Computed values

compound, space group, system, method, result, experiment
RbCuO, Cmcm, -, r²SCAN+rVV10, formation energy -1.1 eV per atom, -
NiGeSe, #216, -, DFT-PBEsol, magnetic moment 0.0 μB per atom, -
KZnSb, P4/nmm, -, HSE06+D3, density 4.68 g/cm³, -
Ba2Hg, #139, -, DFT-PBEsol, coherence length without defects 1568 nm; product of λ and the phonons' mean square energy 22 meV²; London penetration depth without defects 65 nm; logarithmic mean energy of the phonons that couple 6.1 meV, -
Tl4HgBr6, #128, -, r²SCAN+rVV10, magnetic moment 0.0 μB per atom, -
AgBiTe2, #166, "temperature: 300, doping: 20", a constant relaxation time in r²SCAN with spin-orbit coupling, Seebeck coefficient with 10²⁰ electrons per cm³ at 300 K from the bands alone -114 μV/K; Seebeck coefficient with 10²⁰ holes per cm³ at 300 K from the bands alone 175 μV/K, -
K7Na3Cl10, #166, -, "r²SCAN, of the electrons alone, at long wavelengths", refractive index 1.518; birefringence 0.004, -
α-Na2Si2O5, -, -, r²SCAN+rVV10, formation energy -2.8 eV per atom, "formation enthalpy = -589.22 kcal/mol (α, 298 K, form stable above 951 K)"
SrSnBi2, #123, -, r²SCAN+rVV10, density 8.48 g/cm³; energy above competing phases 80 meV/atom; cohesive energy 3.09 eV/atom; states at Fermi level 0.55 per eV per atom, -
beta-P4S5, -, -, "r²SCAN+rVV10 with independent particles and HSE06's gap, at long wavelengths", long-wave birefringence by independent particles 0.216; long-wave refractive index by independent particles 2.49, -
Tl2ScSe2, #166, -, DFT-PBE, volume 28 Å³ per atom, -
scheelite-type NaReO4, -, -, DFT-HSE06, computed band gap 5.1 eV, -
Sc2UO6, #162, -, DFT-r2SCAN, formation energy -3.6 eV per atom, -
Cs2Nb3ReO12, #8, without spin polarization, DFT-r2SCAN, volume 16 Å³ per atom, -
Li8PbO6, #148, -, DFT-r2SCAN, electronic permittivity by r2SCAN 3.40, -
LiGaS2, #122, -, r²SCAN+rVV10, magnetic moment 0.0 μB per atom, -